First-principles data

Task: estimate the DFT-PBEsol result for AlAg3 in P63/mmc, hexagonal.
Answer: e-ph resistivity at room temperature (I ∥ ab) 7.034 uOhm cm, ρph(300 K) along c 5.107 uOhm cm, EPC constant λ 0.339 and electron mean free path at room temperature 15.90 nm
When AlAg3 (P4332) is measured, the resistivity is 36.4 μΩ cm (298 K) and the resistivity is 36.4 μΩ cm (298 K, printed as conductivity).

Q: What does DFT-PBEsol give for NiCaGeH in P4/nmm, tetragonal?
A: The e-ph resistivity at room temperature (I ∥ ab) is 16.71 uOhm cm, the ρph(300 K) along c is 95.18 uOhm cm, the EPC constant λ is 0.371 and the electron mean free path at room temperature is 7.446 nm.